Calculations on a surface Zn atom (bonded to 2 O, and to 2 F of the adsorbate; 0.1 Å below the adsorbate-free surface's top heavy atom) beside reacted MoF6 (split into F5MoO (with O from the slab, on Zn) and F (on Zn)) on pristine (10-10)-oriented slab of wurtzite-phase ZnO (surface coverage 0.75 nm⁻²) with HSE06 ΔSCF on r2SCAN+rVV10 geometries (remark: its lab check passed, but had no case like this; other products may be lower) yield a ΔBE(Zn 2p3/2) vs. the substrate peak of 1.01 eV.

With HSE06 ΔSCF on r2SCAN+rVV10 geometries, we obtain for a surface Zn atom (bonded to 3 S, and to Cl of the adsorbate; 2.2 Å below the adsorbate-free surface's top heavy atom) beside reacted SiCl4 (split into Cl3Si (on S and Zn) and Cl (on Zn)) on bare zinc-blende ZnS(110) (surface coverage 0.82 nm⁻²) (remark: its lab check passed, but had no case like this; other products may be lower) a ΔBE(Zn 2p3/2) vs. the substrate peak of 0.30 eV.

Calculations on a Zn atom (bonded to 2 C, and to 2 Ni and Si of the surface) of intact adsorbed ZnEt2 on clean NiSi(010) (Pnma setting, b the shortest axis) (surface coverage 0.44 nm⁻²) with r2SCAN ΔSCF on r2SCAN+rVV10 geometries (remark: not checked against measurements; the thin slab distorts; the surface is metastable, as it has a lower form; at best metastable, as a reacted form is lower) yield a work-function-corrected Zn 2p3/2 core-level shift relative to Zn bonded to 2 C in gaseous ZnEt2 (adsorbate-free surface Φ added) of -2.30 eV, an initial-state part of the Zn 2p3/2 shift (relative to Zn bonded to 2 C in gaseous ZnEt2, after adding the adsorbate-free surface's work function) of 0.87 eV and a final-state (screening) part of the Zn 2p3/2 shift (relative to Zn bonded to 2 C in gaseous ZnEt2, after adding the adsorbate-free surface's work function) of -3.17 eV.

With r2SCAN ΔSCF on r2SCAN+rVV10 geometries, we obtain for a Zn atom (in C2H5Zn; bonded to C, and to 3 N of the surface) of the adsorbed product of the step N-H* + ZnEt2 → N-ZnEt* + C2H6 on TiN(111) with a complete NH monolayer at the would-be N positions (surface coverage 1.08 nm⁻²) (remark: not checked against measurements; an idealized termination; the product may have lower forms; the hole is probably overscreened in this small cell) a work-function-corrected Zn 2p3/2 core-level shift relative to Zn bonded to 2 C in gaseous ZnEt2 (adsorbate-free surface Φ added) of -4.16 eV and a final-state (screening) part of the Zn 2p3/2 shift (relative to Zn bonded to 2 C in gaseous ZnEt2, after adding the adsorbate-free surface's work function) of -2.32 eV.